First-principles data

compound	symmetry	system	theory	remark	result
SnGeSb₄S₈	-	nanosheet	GGA-PBEsol	-	mean nearest-neighbour (NN) spacing 2.661 Å; thickness excluding van der Waals radii 9.671 Å; unit-cell edge length a 3.866 Å; b lattice parameter 6.741 Å; d_avg (S site to first-shell neighbours) 2.762 Å
ScAl₄BN₆	P3m1	lattice fixed to that of YAl₄BN₆	GGA-PBE	-	mean nearest-neighbour (NN) spacing 1.863 Å; avg. NN distance at the Sc site (4 neighbors) 2.067 Å
NbTe2	-	sheet, on the lattice of MoTe2	GGA-PBEsol	-	mean nearest-neighbour (NN) spacing 2.778 Å; thickness excluding van der Waals radii 3.823 Å; avg. NN distance at the Nb site (6 neighbors) 2.778 Å
NiTi2	Fm-3m	on the lattice of NiCu2	GGA-PBEsol	-	mean nearest-neighbour (NN) spacing 2.329 Å; avg. NN distance at the Ti site (4 neighbors) 2.329 Å
YAu₂	I4/mmm	lattice fixed to that of ScAu₂	GGA-PBEsol	-	mean nearest-neighbour (NN) spacing 2.868 Å; avg. NN distance at the Y site (10 neighbors) 2.879 Å
ScBN2	Cm	+2% biaxial strain in the (001) plane, other dimensions held	GGA-PBE	-	mean nearest-neighbour (NN) spacing 1.720 Å; shortest center-to-vertex distance in the B coordination polyhedron 1.425 Å; maximum first-shell bond length around boron 1.711 Å
WSe2	-	sheet, +0.5% biaxial strain in its plane	r²SCAN	-	mean nearest-neighbour (NN) spacing 2.537 Å; thickness excluding van der Waals radii 3.310 Å; shortest center-to-vertex distance in the Se coordination polyhedron 2.537 Å; maximum first-shell bond length around selenium 2.537 Å
VNbSe₄	P6̄m2	lattice fixed to that of VNbS₄	PBE+D3(BJ)	-	mean nearest-neighbour (NN) spacing 2.489 Å; avg. NN distance at the Se site (3 neighbors) 2.489 Å
WTi₃O₈	Cm	-2.4% biaxial strain parallel to (001), zero out-of-plane strain	DFT-LDA	-	mean nearest-neighbour (NN) spacing 1.894 Å; shortest center-to-vertex distance in the O coordination polyhedron 1.881 Å; maximum first-shell bond length around oxygen 2.090 Å
MoZr₂TiSi₈	Amm2	[100], [001] shear strain component = +3.6%	r²SCAN	-	mean nearest-neighbour (NN) spacing 2.505 Å; shortest center-to-vertex distance in the Si coordination polyhedron 2.350 Å; maximum first-shell bond length around silicon 3.200 Å
LuTaS₂Se₂	-	nanosheet	GGA-PBE	-	mean nearest-neighbour (NN) spacing 2.535 Å; thickness excluding van der Waals radii 3.045 Å; unit-cell edge length a 3.680 Å; b lattice parameter 6.538 Å; avg. NN distance at the Lu site (5 neighbors) 2.696 Å
CdI2-type PtSe₂	-	lattice fixed to that of PtS₂	r²SCAN+rVV10	-	mean nearest-neighbour (NN) spacing 2.472 Å; avg. NN distance at the Se site (3 neighbors) 2.472 Å
Ga₄TeSeS₂	P3m1	-3.6% biaxial strain parallel to (0001), zero out-of-plane strain	PBE+D3(BJ)	-	mean nearest-neighbour (NN) spacing 2.416 Å; shortest center-to-vertex distance in the S coordination polyhedron 2.359 Å; maximum first-shell bond length around sulfur 2.362 Å
Pt₂SSeTe₂	Pm	+2% biaxial strain parallel to (001), zero out-of-plane strain	rev-vdW-DF2	-	mean nearest-neighbour (NN) spacing 2.581 Å; shortest center-to-vertex distance in the S coordination polyhedron 2.488 Å; maximum first-shell bond length around sulfur 2.538 Å
K₂TaNbO₆	R3m	-2.25% equibiaxial strain in (0001)	DFT-LDA	doubtful	mean nearest-neighbour (NN) spacing 2.068 Å; shortest center-to-vertex distance in the K coordination polyhedron 2.728 Å; maximum first-shell bond length around potassium 2.870 Å; strain perpendicular to the (0001) plane 1.809 %
LaGdO₂S	P3m1	uniaxial ε_[112̄0] = +3%, ε⊥ = 0	GGA-PBE	-	mean nearest-neighbour (NN) spacing 2.467 Å; shortest center-to-vertex distance in the La coordination polyhedron 2.408 Å; maximum first-shell bond length around lanthanum 2.428 Å
In₄Te₂SeS	P3m1	+4.5% biaxial strain parallel to (0001), zero out-of-plane strain	PBE+D3(BJ)	-	mean nearest-neighbour (NN) spacing 2.771 Å; shortest center-to-vertex distance in the S coordination polyhedron 2.660 Å; maximum first-shell bond length around sulfur 2.660 Å
Cd₅S₄Se	R3m	+1.6% biaxial strain parallel to (101̄0), zero out-of-plane strain	GGA-PBEsol	-	mean nearest-neighbour (NN) spacing 2.562 Å; shortest center-to-vertex distance in the Se coordination polyhedron 2.624 Å; maximum first-shell bond length around selenium 2.665 Å
C	Fd-3m	+3.6% biaxial strain in the (001) plane, other dimensions held	GGA-PBEsol	-	mean nearest-neighbour (NN) spacing 1.575 Å; shortest center-to-vertex distance in the C coordination polyhedron 1.575 Å; maximum first-shell bond length around carbon 1.575 Å
HfAg₅Sn₂	Pmm2	+2% biaxial strain parallel to (100), zero out-of-plane strain	r²SCAN	-	mean nearest-neighbour (NN) spacing 2.938 Å; shortest center-to-vertex distance in the Hf coordination polyhedron 2.966 Å; maximum first-shell bond length around hafnium 3.360 Å
ZrSSe	-	nanosheet	GGA-PBEsol	-	mean nearest-neighbour (NN) spacing 2.587 Å; thickness excluding van der Waals radii 3.026 Å; unit-cell edge length a 3.680 Å; avg. NN distance at the Zr site (6 neighbors) 2.610 Å
ZrNb2CN2	I4/mmm	+3% biaxial strain in the (110) plane, other dimensions held	GGA-PBEsol	-	mean nearest-neighbour (NN) spacing 2.214 Å; shortest center-to-vertex distance in the N coordination polyhedron 2.247 Å; maximum first-shell bond length around nitrogen 2.341 Å
BSb	-	nanosheet, under an in-plane biaxial strain of +3.6%	GGA-PBE	-	mean nearest-neighbour (NN) spacing 2.231 Å; thickness excluding van der Waals radii 0.000 Å; shortest center-to-vertex distance in the B coordination polyhedron 2.231 Å; maximum first-shell bond length around boron 2.231 Å
SbB₂As₃	P6̄m2	+2% biaxial strain parallel to (0001), zero out-of-plane strain	PBE+D3(BJ)	doubtful: the k-mesh, or the interpolation on it, may be too coarse	mean nearest-neighbour (NN) spacing 2.229 Å; shortest center-to-vertex distance in the Sb coordination polyhedron 2.632 Å; maximum first-shell bond length around antimony 2.632 Å